Calculations on Al1 Ca2 Nb1 O6 (Fm-3m, No. 225) with vdW-DF2 (remark: without LO-TO splitting) yield a highest zone-center phonon frequency of 846 cm-1.
Calculations on C2 Fe1 Y1 (Cc, No. 9) with PET-OMat-S (machine-learned potential) (remark: without LO-TO splitting) yield a highest zone-center phonon frequency of 1205 cm-1.
With HSE06+D3, we obtain for C1 S14 (R-3m, No. 166) (at 1.5 GPa) (remark: without LO-TO splitting) a highest zone-center phonon frequency of 1566 cm-1.
With MACE-MPA-0 (machine-learned potential), we obtain for Mg4 O8 Sn1 Ti1 (P-1, No. 2) (remark: without LO-TO splitting) a highest zone-center phonon frequency of 676 cm-1.
With HSE06+D3(BJ), we obtain for C3H9ISn (P21/m, No. 11) (remark: without LO-TO splitting) a highest zone-center phonon frequency of 3182 cm-1.
With PBEsol, we obtain for Ti2CrIr2NiIn2 (P-4m2) (remark: without LO-TO splitting) a highest zone-center phonon frequency of 259 cm-1.
Calculations on Ag8 V1 (I4/mmm, No. 139) with PET-OMat-S (machine-learned potential) (remark: without LO-TO splitting) yield a highest zone-center phonon frequency of 172 cm-1.
Calculations on Fe1 Ir1 Zr2 (P4/mmm, No. 123) with PBEsol (remark: without LO-TO splitting) yield a highest zone-center phonon frequency of 225 cm-1.
Calculations on Hf3Ti3CoSeS (P-6) with MACE-MPA-0 (machine-learned potential) (remark: without LO-TO splitting) yield a highest zone-center phonon frequency of 253 cm-1.
With HSE06, we obtain for MnTiSb2 (P-3m1) (remark: without LO-TO splitting) a highest zone-center phonon frequency of 266 cm-1.
With EAM (force field), we obtain for Co1 Pd7 (I4/mmm, No. 139) (remark: without LO-TO splitting) a highest zone-center phonon frequency of 225 cm-1.
Calculations on B2 C1 Rh2 Y1 (I4/mmm, No. 139) with HSE06 (remark: without LO-TO splitting) yield a highest zone-center phonon frequency of 1287 cm-1.
Calculations on Pt2PdFe3 (P3m1) with PBEsol (remark: without LO-TO splitting) yield a highest zone-center phonon frequency of 267 cm-1.
Calculations on Ag1 H1 Se1 (Cc, No. 9) with PET-OMAD-S (machine-learned potential) (remark: without LO-TO splitting) yield a highest zone-center phonon frequency of 2151 cm-1.
With PBEsol, we obtain for Al4 Ir1 Ni2 Rh1 (R-3m, No. 166) (remark: without LO-TO splitting) a highest zone-center phonon frequency of 342 cm-1.
Calculations on Ga1 K1 Se2 (I-42d, No. 122) with PBEsol (remark: without LO-TO splitting) yield a highest zone-center phonon frequency of 260 cm-1.
With PET-OMat-S (machine-learned potential), we obtain for Ba1 Ir1 P2 Rh1 (I-4m2, No. 119) (remark: without LO-TO splitting) a highest zone-center phonon frequency of 372 cm-1.
Calculations on Pb4S2SeTe (P3m1) with r2SCAN (remark: without LO-TO splitting) yield a highest zone-center phonon frequency of 220 cm-1.
With PET-OMat-S (machine-learned potential), we obtain for Au2 Ga1 Y4 Zn1 (R-3m, No. 166) (remark: without LO-TO splitting) a highest zone-center phonon frequency of 152 cm-1.
Calculations on Co6 Ga6 Mn1 (Immm, No. 71) with PET-OMat-S (machine-learned potential) (remark: without LO-TO splitting) yield a highest zone-center phonon frequency of 314 cm-1.
With PBEsol, we obtain for Ba2 O1 Sr1 Tl1 (P4/mmm, No. 123) (remark: without LO-TO splitting) a highest zone-center phonon frequency of 223 cm-1.
With MACE-MPA-0 (machine-learned potential), we obtain for Au2 Mo1 Pd9 (I4/mmm, No. 139) (remark: without LO-TO splitting) a highest zone-center phonon frequency of 212 cm-1.
Calculations on B1 Pt6 Zr2 (Fm-3m, No. 225) with HSE06 (remark: without LO-TO splitting) yield a highest zone-center phonon frequency of 498 cm-1.
Calculations on Ag1 F6 K1 Zn2 (P4/mmm, No. 123) with PET-MAD-S 1.6 (machine-learned potential) (remark: without LO-TO splitting) yield a highest zone-center phonon frequency of 497 cm-1.